Calculated properties

[hybrid DFT (HSE06)] Sc3HfZn4 (No. 123): density of states within about 0.2 eV of the Fermi level = 0.532 states/eV per atom, shear modulus (Hill average) = 53.39 GPa, Young's modulus (Hill average) = 132.9 GPa, elastic constant C11 = 123.6 GPa, elastic constant C12 = 69.12 GPa, elastic constant C13 = 67.59 GPa
[BEEF-vdW] Co4Pd3 (No. 12), FM ordering: density of states within about 0.2 eV of the Fermi level = 0.928 states/eV per atom, spin polarisation near the Fermi level = -73.08 %, largest spin moment on one atom = 1.817 μB
[DFT (r2SCAN)] GeMnSe4 (C2/m): density of states within about 0.2 eV of the Fermi level = 0.217 states/eV per atom, spin polarisation near the Fermi level = 18.26 %, largest spin moment on one atom = 3.261 μB
[DFT (PBEsol)] YHfGe (No. 139): density of states within about 0.2 eV of the Fermi level = 1.258 states/eV per atom
[DFT (PBEsol)] NbAlCo (No. 194): density of states within about 0.2 eV of the Fermi level = 0.488 states/eV per atom, shear modulus (Hill average) = 64.83 GPa, Young's modulus (Hill average) = 174.8 GPa, elastic constant C11 = 289.4 GPa, elastic constant C12 = 205.6 GPa, elastic constant C13 = 101.5 GPa
[hybrid DFT (HSE06)] HgSbTe2 (Amm2): density of states within about 0.2 eV of the Fermi level = 0.314 states/eV per atom, mean Fermi velocity = 9.018 10⁵ m/s
[r²SCAN+rVV10] LuZrFeGe2 (C2/m), on the lattice of ScZrFeGe2: density of states within about 0.2 eV of the Fermi level = 0.609 states/eV per atom
[r²SCAN+rVV10] anti-CdI2-type Ti2O (No. 164): density of states within about 0.2 eV of the Fermi level = 0.323 states/eV per atom, mean Fermi velocity = 4.218 10⁵ m/s